Simulation summary

According to HSE06 ΔSCF, an O atom (bonded to 1 H at 0.97 Å and 2 Al at 1.87 to 1.88 Å; bonded to the added H; 2.7 Å into the amorphous Al2O3 from the interface) at an O vacancy with added 2 H (charge +4; 1.6 Å into the amorphous Al2O3 from the interface) in a stack of a-Al₂O₃ on a-InGaZn₄O₇ (remark: atoms' shifts narrowly missed their lab check; one small model of the interface; includes a wider rearrangement of the stack; atoms move off their sites; the passivant doesn't stay bonded at the defect; includes this model's interface dipole) has an O 1s XPS peak shift toward higher binding energy from the average position inside the amorphous InGaZn₄O₇ before the defect is introduced of 3.02 eV.

According to B3LYP-D4/C-PCM, the seventh transition state in the aqueous oxidation of the Ga-As bond of GaCl2(H2O)-AsH2 (a cluster model of GaAs) by Br2 (3 further explicit waters, etchant at 1 mol/L, multistep oxidation; at this point: Ga-As breaks) has an interatomic distance r(Ga-As) for the bond to the departing group of 3.043 Å and a magnitude of the imaginary frequency ν‡ of 79 cm^-1.

According to r2SCAN-D4//ωB97X-D3(BJ), the gas-phase dissociative electron attachment e⁻ + CoCp(CO)(N2) → CoCp(N2)⁻ + CO (remark: not checked against measurements; the double hybrid and the other functionals disagree; a ground state's spin is unsure) has a thermochemical onset at 0 K of 0.93 eV.

At the transition-state theory on optB88-vdW//r2SCAN+rVV10 level, the reaction Ru(tmm)(CO)3 → Ru(tmm)(CO)2* + CO (Ru(tmm)(CO)3 = tricarbonyl(trimethylenemethane)ruthenium) at a full inhibitor layer of benzenethiol (bound by PhSH + NH2* → C6H5S* + NH3; 3.4 per nm²), less one molecule per cell, on non-crystalline Si₃N₄ with 4.3 surface NH₂ and 4.3 surface NH per square nanometer (1.16 nm² slab cell, gas phase at 10 Pa) (remark: not checked against measurements; an unconfirmed saddle; its edge-sharing tetrahedra may be unusually reactive; one patch of a glass that a learned potential made; the slab has a lower form; with estimated vibrations) shows a lg(r_net / s⁻¹) per site, competing pathways excluded, T = 150 °C of -17.2, a lg(r_net / s⁻¹) per site, competing pathways excluded, T = 250 °C of -13.9 and a lg(r_net / s⁻¹) per site, competing pathways excluded, T = 350 °C of -11.7.

According to r2SCAN+rVV10, the reaction NH2* + aniline → NHPh* + NH3 on NH₂/H-terminated Si(100)-(2×1) (one of each per dimer, all NH₂ on the same side of the dimer row) (surface cell area 1.18 nm²) (remark: this method missed its lab check on barriers) has an activation barrier from the adsorbed state of 1.46 eV and an apparent activation energy relative to the separated reactants of 0.81 eV.

According to r2SCAN ΔSCF on r2SCAN+rVV10 geometries, a surface Si atom (bonded to 3 O and C; 2.2 Å below the surface's top heavy atom; one of 4 alike) of low-cristobalite SiO₂(101) with surface Si–CH₃ species at an areal density of 4.9 nm⁻² (remark: its lab check passed, but had no case like this) has a Si 2p3/2 binding energy (referenced to the vacuum level, calibrated to one measured line) of 107.03 eV, a XPS chemical shift of Si 2p3/2 from the substrate component of -0.43 eV, an initial-state contribution to the Si 2p3/2 core-level shift relative to the substrate peak of -0.40 eV and a final-state term of ΔE_B(Si 2p3/2) relative to the substrate peak of -0.03 eV.

At the transition-state theory on r2SCAN on r2SCAN+rVV10 geometries level, one H2 molecule in a-Al₃O₃N (remark: not checked against measurements; a learned potential made the glass; for the intact gas, which may also react with the glass; uncertain by an order of magnitude or more; a real film may be far more permeable) shows a lg P at 25 °C (permeability P in mol/(m·s·Pa), dilute permeant, median over 5 cells) of -55.7, a lg P at 200 °C (permeability P in mol/(m·s·Pa), dilute permeant, median over 5 cells) of -40.2 and a lg P at 400 °C (permeability P in mol/(m·s·Pa), dilute permeant, median over 5 cells) of -32.4.

At the scalar-relativistic r2SCAN level, the oxygen–phosphorus neutral-atom pair in isolation (collision: head-on, energy: CM frame, electronic state: lowest found) (remark: not checked against measurements) shows an internuclear separation at closest approach for E = 1 eV of 1.142 Å, an internuclear separation at closest approach for E = 3 eV of 1.112 Å, an internuclear separation at closest approach for E = 10 eV of 1.037 Å, an internuclear separation at closest approach for E = 30 eV of 0.918 Å, an internuclear separation at closest approach for E = 100 eV of 0.737 Å and an internuclear separation at closest approach for E = 300 eV of 0.513 Å.

According to HSE06 on r2SCAN geometries, an O atom (bonded to 3 In and 1 Zn; 3.41 Å from the defect) at an O vacancy holding one H (charge -1; as H on metal; the missing O was bonded to 2 In and 1 Zn; nearest metals In at 1.6 Å, In at 1.8 Å, Zn at 2.3 Å, In at 3.2 Å and In at 3.3 Å) in In-Zn-O in the amorphous phase (In:Zn at. ratio 1:1) (remark: such values missed their lab check; a learned potential made the glass; the structure isn't a minimum in HSE06; it may ionize in a larger cell; metals trap two of the electrons, and in HSE06 such forms are almost never as stable as charge +1; the sign means little, as η is near 1) has a C_Q(¹⁷O) of -1.32 MHz.

At the r2SCAN+rVV10 level, an F atom (bonded to Si of the surface) of reacted MoF6 (split into F4Mo (on Ni and Si) and 2 × F (on Si)) on clean NiSi(010) surface (indexed in Pnma with b as the shortest axis) (0.89 nm⁻² coverage) (remark: the thin slab distorts; the surface is metastable, as it has a lower form; other products may be lower) shows a r(F_ads–Si_surf) of 1.60 Å and a perpendicular height above the outermost heavy atom of the adsorbate-free substrate of 1.5 Å.

At the HSE06 on r2SCAN geometries level, an O atom (neighbours In at 2.07 Å (which has 5 O), In at 2.12 Å (5 O), In at 2.16 Å (5 O); 2.6 Å from the defect) at an O vacancy (charge +2; the missing O was bonded to 3 In and 1 Zn; nearest metals Zn at 2.3 Å, In at 2.3 Å, In at 2.4 Å, In at 2.7 Å and Zn at 3.1 Å) in amorphous In-Ga-Zn oxide (In:Ga:Zn = 10:1:1) (remark: such values missed their lab check; a learned potential made the glass) shows a C_Q(¹⁷O) of 4.94 MHz and a quadrupole asymmetry parameter η of 0.28.

According to r2SCAN, a junction of two bcc W(110) electrodes separated by H at 3.5 atoms per nm² (stack given from the bottom upwards, close-packed rows aligned) (remark: this method missed its lab check; an idealized interface) has an interface-stack work of separation, weakest plane of 6.10 J/m^2.

At the harmonic transition-state theory on RPBE//rev-vdW-DF2 level, *CoH(PF₃) → *CoH + *PF₃ on the Si-terminated (111) facet of CoSi₂ (remark: the barrier may be too low, as DFT didn't follow the whole path) shows a log10(k_1/s⁻¹), forward step, T = 200 °C of -0.3, a log10(k_1/s⁻¹), forward step, T = 300 °C of 2.2, a log10(k_1/s⁻¹), forward step, T = 400 °C of 4.0 and a log10 of the reverse reaction rate per site in s⁻¹ at unit coverages and 300 °C of 7.9.

According to optB88-vdW//rev-vdW-DF2, CHOH(ads) → COH(ads) + H(ads) on Si-terminated TaSi₂(10-12) (remark: the same calculation in rev-vdW-DF2 missed its lab check; the surface itself rearranges) has an intrinsic activation energy of the surface step, from the adsorbed reactant of 0.73 eV.

At the HSE06 on r2SCAN geometries level, an In atom (bonded to 6 O; 3.22 Å from the defect) at an O vacancy holding one H (charge -1; as H on metal; the missing O was bonded to 1 In, 1 Ga and 1 Zn; nearest metals Zn at 1.5 Å, Ga at 2.0 Å, In at 2.8 Å, In at 3.2 Å and Ga at 3.3 Å) in a-InGaZnO₄ model prepared by cooling at 270 K/ps (remark: such values missed their lab check, which had only other elements; a learned potential made the glass; it may ionize in a larger cell; metals trap two of the electrons, and in HSE06 such forms are almost never as stable as charge +1) shows a ¹¹⁵In quadrupole coupling C_Q (eQV_zz/h) of 178 MHz.

According to binary-encounter-Bethe (BEB) theory on Hartree-Fock orbitals with an ωB97M-V threshold, gaseous Y(EtCp) (name: (ethylcyclopentadienyl)yttrium) (remark: not checked against measurements; Hartree-Fock's electronic state may differ from DFT's; a ground state's spin is unsure) has a rate coefficient for ionization by electron impact (Maxwell–Boltzmann distribution, k_BT_e = 2 eV) of 5.9e-15 m³/s, a rate coefficient for ionization by electron impact (Maxwell–Boltzmann distribution, k_BT_e = 3 eV) of 2.1e-14 m³/s, a rate coefficient for ionization by electron impact (Maxwell–Boltzmann distribution, k_BT_e = 5 eV) of 6.8e-14 m³/s and a rate coefficient for ionization by electron impact (Maxwell–Boltzmann distribution, k_BT_e = 10 eV) of 2.2e-13 m³/s.

At the r2SCAN+rVV10 level, an isolated slab of 4 cation layers cleaved from bulk rutile TiO₂ (P42/mnm) along the (110) plane (2×1 lateral supercell (A = 38 Å²), top and bottom surfaces each carrying 4 H₂O) (remark: not checked against measurements) shows a (d_1,2 − d_bulk)/d_bulk for cation planes numbered from the surface (mean over both sides of the slab) of 0.0 % and a (d_2,3 − d_bulk)/d_bulk for cation planes numbered from the surface (mean over both sides of the slab) of 0.6 %.

At the PBEsol level, argon replacing aluminum at the pure edge (1/2)⟨110⟩ dislocation in aluminum (space group Fm-3m) (Burgers vector b = 1/2⟨110⟩, ξ = ⟨112⟩, glide on (111), linear defect density of 1 per 9.8 Å) (remark: the same calculation in r2SCAN missed its lab check) shows a defect–dislocation interaction energy, with attraction counted as positive of 1.08 eV.

At the r2SCAN+rVV10 level, Ga(NMe2)3 adsorbed on hydroxylated β-Ga2O3(010), with 5.8 terminal OH and 5.8 bridging OH per nm² (adsorbed as the whole molecule, 0.73 per square nanometre) (remark: at best metastable, as a reacted form is lower in r2SCAN+rVV10) shows a shortest adsorbate–surface N–Ga distance of 2.21 Å, a shortest adsorbate–surface Ga–O distance of 1.91 Å, a minimum H-bond length, surface O-H···N (H···acceptor distance) of 1.62 Å, a maximum change in Ga–N bond length upon adsorption of 0.152 Å, a maximum change in C–N bond length upon adsorption of 0.032 Å and a maximum change in C–H bond length upon adsorption of -0.010 Å.

According to ωB97X-D3(BJ), gaseous InH2(NMe3)⁺ (singlet, cation of: dihydrido(trimethylamine)indium) has a net Hirshfeld charge on the In atom of 0.70 e, a Hirshfeld atomic charge of each terminal H bound to the In centre of -0.08 e and a Hirshfeld charge on the trimethylamine ligand of 0.46 e.

At the scalar-relativistic Hartree-Fock level, the hydrogen–indium neutral-atom pair in isolation (lowest-lying state found, measured from the free-atom dissociation limit) (remark: not checked against measurements) shows an interatomic potential at 0.6 Å of 65.15 eV, an interatomic potential at 0.7 Å of 39.54 eV, an interatomic potential at 0.8 Å of 24.89 eV, an interatomic potential at 0.9 Å of 15.81 eV, an interatomic potential at 1 Å of 9.746 eV and an interatomic potential at 1.1 Å of 5.601 eV.

According to ωB97M-V/SMD//B3LYP-D4, B-O bond cleavage in B(OH)₂-OSi(OH)₃ (a borosilicate glass cluster model) by H₃PO₄ with H₃O⁺ in aqueous solution (with 3 extra water molecules treated explicitly, 1 mol L⁻¹ preassembled etchant, via an associative pathway) (remark: this method missed its lab check) has an electronic energy of the exit-channel complex relative to the separated-reactant asymptote of -29.8 kJ/mol.

According to PBEsol, scandium replacing rhodium at the pure edge (1/2)⟨110⟩ dislocation in rhodium (space group Fm-3m) (Burgers vector b = 1/2⟨110⟩, ξ = ⟨112⟩, glide on (111), linear defect density of 1 per 9.3 Å) has a Sc nearest-neighbour distance at the dislocation core of 2.6 Å, a q_Löwdin(Sc) at the dislocation core of 0.34 e, a separation between the most favourable binding site and the centre of the dislocation core of 3.0 Å and a Voronoi excess volume of its most favourable core site before segregation of 6.7 %.

According to r2SCAN+rVV10//rev-vdW-DF2, the reaction AlH(CH₃)₂* + RhCl(CO)₂* → AlH(CH₃)₂Cl* + Rh(CO)₂* on the Al/Rh-terminated RhAl(110) surface (remark: the same calculation in rev-vdW-DF2 missed its lab check; a bond is so stretched that an adsorbate may be little more than its pieces; the barrier may be far too high, as the path may not begin at the reactant's lowest pose) has an energy barrier measured from the isolated adsorbed reactants of 0.44 eV.